We ran r2SCAN on amorphous aluminum tantalate on a ML molybdenum disulfide substrate (remark: a learned potential made the glass; this method failed its lab check) and found that its density of the dielectric is 5.260 g/cm3 and its optical dielectric constant of the insulator is 3.216.
When Pnma Co2Si(101) on P63/mmc C(0001) is calculated with r2SCAN+rVV10, the work per unit area to separate the interface into two free surfaces is 0.64 J/m², the minimum distance across the interface d_min is 2.04 Å and the junction contact potential is 0.69 eV.
When PdSn3 on O-terminated diamond(111) is calculated with r2SCAN, the interfacial energy is -2.22 J/m².
We ran r2SCAN on a Co3Ba gate on amorphous zirconia (remark: a learned potential made the glass; this method failed a lab check: effective work function on HfO₂) and found that its effective work function (EWF) is 3.580 eV.
When the ScRh3(111) [Pm-3m]/platinum disulfide (0001) [P-3m1] interface is calculated with r2SCAN+rVV10 with HSE06 band edges (remark: this method failed a lab check: a barrier's change between two metals on one substrate), the electron barrier height is 0.64 eV and the hole barrier height is 0.56 eV.
When Fm-3m MgO(100) on Pnma MoO3(100) is calculated with r2SCAN+rVV10, the work per unit area to separate the interface into two free surfaces is 0.31 J/m², the minimum distance across the interface d_min is 2.33 Å and the interface dipole is -1.32 eV.
When a molybdenum monocarbide (10-10) [P-6m2]/zinc selenide (100) [F-43m] junction is calculated with r2SCAN+rVV10, the minimum distance across the interface d_min is 2.02 Å and the interface dipole is -0.21 eV.
We ran r2SCAN+rVV10 with HSE06 band edges on Pm-3m KMgH3(110) on Fm-3m Mg2Si(111) and found that its VBO (KMgH3 relative to Mg2Si) is -2.87 eV and its CBO (KMgH3 relative to Mg2Si) is 0.21 eV.
We ran r2SCAN+rVV10 with HSE06 band edges on a calcium fluoride (110) [Fm-3m]/zinc tin phosphide (110) [I-42d] stack and found that its VBO (CaF2 relative to ZnSnP2) is -5.12 eV and its CBO (CaF2 relative to ZnSnP2) is 2.66 eV.
We ran r2SCAN+rVV10 with HSE06 band edges on R-3m CsICl2(01-12) on Pnnm OsAs2(001) and found that its VBO (CsICl2 relative to OsAs2) is 0.14 eV and its CBO (CsICl2 relative to OsAs2) is 2.09 eV.
When an YNiBi(100) [F-43m]/copper aluminum oxide (01-12) [R-3m] stack is calculated with r2SCAN+rVV10 with HSE06 band edges, the VBO (YNiBi relative to CuAlO2) is 2.33 eV and the CBO (YNiBi relative to CuAlO2) is -0.95 eV.
When Pbam Pb3O4(110) on I41/amd ZrSiO4(100) is calculated with r2SCAN+rVV10 with HSE06 band edges, the VBO (Pb3O4 relative to ZrSiO4) is 2.00 eV and the CBO (Pb3O4 relative to ZrSiO4) is -2.75 eV.
We ran r2SCAN+rVV10 with HSE06 band edges on the rhenium(0001)/magnesium aluminate (001) interface and found that its electron barrier height is 3.37 eV.
When the ScPd2Ga–Ga2AsSb(001) interface is calculated with r2SCAN with HSE06 band edges (remark: this method failed its lab check), the electron barrier height is -0.07 eV and the hole barrier height is 0.48 eV.
We ran r2SCAN+rVV10 on a BaMg2Bi2(0001) [P-3m1]/scandium chloride (0001) [R-3] junction and found that its work per unit area to separate the interface into two free surfaces is 0.23 J/m², its minimum distance across the interface d_min is 2.76 Å and its interface dipole is -0.39 eV.
We ran r2SCAN+rVV10 on the rhenium(0001)/hafnium silicate (100) interface and found that its interfacial distance is 2.08 Å.